Computed values

Crystal	System	Functional	Remark	Result
bare Co(0001)	surface Co atom (bonded to 9 Co, and to Mo of the adsorbate; level with the adsorbate-free surface's top heavy atom; one of 2 alike) beside the adsorbed product of the step MoCl3* → MoCl2* + Cl* (earlier: MoCl5 dissociates at its bond to Cl, then the fragment gives Cl to the face), coverage 1.19 per nm²	PBEsol ΔSCF on r2SCAN+rVV10 geometries	its lab check passed, but had no case like this; the product may have lower forms; about the mean of a spin-split line	EB(Co 2p3/2) − EB(substrate Co 2p3/2) 0.32 eV
adsorbate-free Al (111) facet	Co atom (in C6H5CoO; bonded to 6 C, and to 3 Al of the surface) of the adsorbed product of the step CoCp(CO)2 → Co(C5H5)(CO)* + CO*, surface concentration Γ = 0.91 nm⁻²	PBEsol ΔSCF on r2SCAN+rVV10 geometries	not checked against measurements; the product may have lower forms; less sure for a transition metal in a compound	core-level Co 2p3/2 binding-energy shift (relative to Co bonded to 7 C in gaseous CoCp(CO)2, after adding the adsorbate-free surface's work function) -3.15 eV
bare CoSi2(111), ending in a Si-Co-Si trilayer	surface Co atom (bonded to H and 7 Si, and to B of the adsorbate; 0.4 Å below the adsorbate-free surface's top heavy atom) beside intact adsorbed BH3, coverage 0.91 per nm²	PBEsol ΔSCF on r2SCAN+rVV10 geometries	its lab check passed, but had no case like this	EB(Co 2p3/2) − EB(substrate Co 2p3/2) -0.07 eV
bare RuAl(110) surface	Co atom (bonded to 4 C and Co, and to 2 Al of the surface) of intact adsorbed dicobalt hexacarbonyl tert-butylacetylene, surface concentration Γ = 1.00 nm⁻²	r2SCAN ΔSCF on r2SCAN+rVV10 geometries	not checked against measurements; partly dissociated, with a bond stretched by over 18%; at best metastable, as a reacted form is lower; less sure for a transition metal in a compound	core-level Co 2p3/2 binding-energy shift (relative to Co bonded to 5 C and Co in gaseous CCTBA, after adding the adsorbate-free surface's work function) -3.30 eV; initial-state part of the Co 2p3/2 shift (relative to Co bonded to 5 C and Co in gaseous CCTBA, after adding the adsorbate-free surface's work function) -0.99 eV; final-state (screening) part of the Co 2p3/2 shift (relative to Co bonded to 5 C and Co in gaseous CCTBA, after adding the adsorbate-free surface's work function) -2.31 eV